According to DFT-HSE06, Re on Sc's site in cubic Sc2O3 (Ia-3) (on the 8a site with 6 O neighbours at a mean 2.12 Å) has a closest rhenium–oxygen distance, charge state +1 of 2.04 angstrom, a Re off-site displacement, q = +1 of 0.00 angstrom, a closest rhenium–oxygen distance, charge state 0 of 2.11 angstrom, a Re off-site displacement, q = 0 of 0.00 angstrom, a closest rhenium–oxygen distance, charge state -1 of 2.16 angstrom and a Re off-site displacement, q = -1 of 0.07 angstrom.